Computed values

Q: What does rev-vdW-DF2 on r2SCAN+rVV10 geometries give for one triplet O2 molecule in a-MgSiO3 (remark: not checked against measurements; a learned potential made the glass; the search can miss sites where the gas takes an electron or reacts)?
A: The ΔE_sol (free gas → lowest-energy site, negative if exothermic, median over 5 cells) is 0.24 eV.

Q: What does PBEsol on r2SCAN geometries give for Pd on N's site in Ta5N6 (P63/mcm) (remark: not checked against measurements)?
A: The E_sol(Pd) vs. bulk Pd and N2 is 3.75 eV.

Task: estimate the r2SCAN+rVV10//rev-vdW-DF2 result for the surface reaction SiH3CH3_ad → SiH2CH3_ad + H_ad on Si-terminated Mo3Si(110) in the presence of 11.1 coadsorbed C per nm² (in-plane cell area 1.35 nm²) (remark: the same calculation in rev-vdW-DF2 missed its lab check on clean surfaces' barriers; the layer has a lower arrangement that the search missed; the surface itself rearranges; counts from the reactant's rearranged layer; may include a further rebuilding of the surface; it binds differently on the clean surface).
Answer: ΔΔE_TS (covered − clean, each vs. gas phase) 1.26 eV

Task: estimate the HISS result for a substitutional nickel impurity at the lanthanum site in hexagonal La2O3 (net spin moment: 2 μB for charge -1, 1 μB for charge -2, metastable defect configuration for charge -2) (remark: it has rearranged away from the named sites; the host also self-traps holes; such values missed their lab check).
Answer: vertical optical emission energy, defect to valence band, charge -2 before capture 2.67 eV